Simulation summary

Task: estimate the transition-state theory on rev-vdW-DF2//r2SCAN+rVV10 (no better than guessing on published processes) result for the initial uptake of MoCl5 after the inhibitor 3-hexyne (100 Pa; a layer with a one-molecule gap in each cell wherever it stays) on bare Co(0001) surface relative to amorphous SiO$_{2}$ with 4.1 OH nm⁻² (10 Pa precursor partial pressure) (remark: this method missed its lab check on sticking probabilities; first steps on ideal surfaces, not a film's selectivity; one patch of a glass that a learned potential made; the slab has a lower form; this approach missed its lab check on selectivity; uptake on Co(0001) may be too high; uptake on SiO2 may be too low).
Answer: log10 of the ratio of the uptake rate on Co(0001) to that on SiO$_{2}$ at 250 °C 2.0